DFT results

Formula	Symmetry	Case	Functional	Remark	Result
BaPbO3	R-3	-	MACE-MPA-0 (machine-learned potential)	-	E_form -1.81 eV per atom
zinc silicon nitride	No. 160	external pressure of 15 GPa	r2SCAN+D3(BJ)	-	volume 9.7 Å³ per atom
Zr2TiZn	No. 123	-	r2SCAN	doubtful: it relaxed to a cell whose proportions differ from the given one's by over 8%	E_form -0.12 eV per atom
BaCaPF	No. 129	-	r2SCAN	-	softest optical mode frequency at q = 0 (negative if unstable) 42.48 cm^-1
YInSSe	No. 160	-	PBEsol	-	softest optical mode frequency at q = 0 (negative if unstable) 50.22 cm^-1; mean κ_lat (T = 300 K) 0.854 W/m·K; lattice thermal conductivity perpendicular to the c axis at room temperature 1.041 W/m·K; c-axis lattice thermal conductivity at room temperature 0.479 W/m·K; orientation-averaged phonon thermal conductivity at room temperature for isotopically pure material 0.858 W/m·K
Hf2AuNi	Amm2	-	r2SCAN	-	volume 18.1 Å³ per atom
PtRh2Zn	No. 65	-	MACE-MPA-0 (machine-learned potential)	-	GH 87.05 GPa; VRH Young's modulus 230.2 GPa; Poisson's ratio (Hill) 0.322; isotropic aggregate VP 4.984 km s⁻¹; shear sound speed (polycrystalline) 2.552 km s⁻¹; Debye temperature from elastic constants 349.2 K
CsKHgO2	No. 107	-	r2SCAN	-	electron effective mass m* 0.87 m₀
HfCr2SiC4	No. 156	-	SevenNet-l3i5 (machine-learned potential)	-	volume 11.3 Å³ per atom
SnGeTe	No. 129	-	PBEsol	-	E_form 0.02 eV per atom
Al4PAs2Sb	No. 115	-	PET-OMat-S (machine-learned potential)	-	GH 36.77 GPa; VRH Young's modulus 92.79 GPa; elastic modulus C11 120.3 GPa; elastic modulus C12 26.56 GPa; elastic modulus C13 48.27 GPa; elastic modulus C33 97.31 GPa
Al2SSeTe	No. 8	-	PET-OMat-S+D3(BJ) (machine-learned potential)	-	volume 25.6 Å³ per atom
CaMgZn2Cd	No. 119	-	r2SCAN+D4	-	electronic density of states near the Fermi level (within about 0.2 eV) 0.480 states/eV per atom
YZrSnC	No. 186	-	r2SCAN	-	electronic density of states near the Fermi level (within about 0.2 eV) 0.253 states/eV per atom
LuCoPO	No. 129	+0.75% (001) biaxial strain	PBEsol+DMFT	-	maximum PM-phase persistent d-shell moment 0.267 Bohr magnetons; max. d-shell μ_inst 1.398 Bohr magnetons; ratio of the quasiparticle effective mass to the band mass 1.478
AuTlBr4	No. 12	-2.25% biaxial strain parallel to (010), zero out-of-plane strain	LDA	doubtful: differences from other cells or methods may come from unequal k-meshes, smearings or other settings; without LO-TO splitting	highest Γ-point phonon frequency 238 cm^-1
MnCoPtAu	Pmmm	-	r2SCAN	not the ground state	volume 14.8 Å³ per atom
CoPtSi4	No. 123	-	LDA	doubtful	electronic density of states near the Fermi level (within about 0.4 eV) 0.249 states/eV per atom
SrZn2GaSi	No. 107	-	PET-OMat-S (machine-learned potential)	-	K0 55 GPa
Ba6SrMg2Ca3	No. 44	-	PET-OMAD-S (machine-learned potential)	-	E_form 0.04 eV per atom
CaCdZnS3	No. 8	-	LDA	-	mh* (harmonic average over directions) 0.590 m₀
Ti2N2O	I4/mmm	-	SevenNet-l3i5 (machine-learned potential)	-	K0 180 GPa
V2MoFe	Fm-3m	-	HISS	-	volume 12.7 Å³ per atom
hexagonal GST-147	-	+2.4% [1-100] uniaxial strain, lateral dimensions fixed	r2SCAN+rVV10	-	average distance from each atom to its closest neighbor 3.014 angstrom; shortest bond length from Sb to its first coordination sphere 2.998 angstrom; longest Sb bond length in the first coordination shell 3.194 angstrom